First-principles data

orthorhombic copper(II) telluride; r²SCAN+D3(BJ) (remark: doubtful); electronic density of states near the Fermi level (within about 0.2 eV) 0.330 states/eV per atom